bcc Mo Σ13 (510)[001] symmetric tilt grain boundary containing Ga, one solute per 0.76 nm² of GB, occupying the Mo site that is most compressed by r2SCAN meta-GGA (remark: this method missed its lab check) -> energy change on moving the solute from a substitutional site in bulk Mo to the segregation site -0.35 eV